When YRhB$_{4}$ (Pbam) is calculated with DFT (r2SCAN), the ħω_p (intraband, unscreened) is 2.79 eV, the smallest principal value of unscreened ħω_p is 2.26 eV, the lowest volume plasmon energy E$_{p}$ is 20.40 eV, the solar absorptance α$_{s}$ (opaque) is 54 %, the visible transmittance T$_{vis}$ at a film thickness of 10 nm is 30 % and the hyperbolic bandwidth is 0.00 eV.